DFT results

C-polar (111) surface of zinc-blende SiC with a mixed monolayer (⅓ CH₃, ⅔ N) under an applied strain of +0.8%
functional: DFT-PBEsol
grafting energy (ΔE_graft): -0.367 eV per site